- O2/hydroxylated wz-ZnO(0001) with a bridging OH coverage of 5.6 nm⁻², coverage 0.92 × 10¹⁴ cm⁻², molecular state: r2SCAN+rVV10 (remark: the slab has an unscreened polarization field) shortest nonbonded O···Zn distance between adsorbate O and surface Zn 2.75 Å, maximum adsorption-induced O–O bond length change 0.006 Å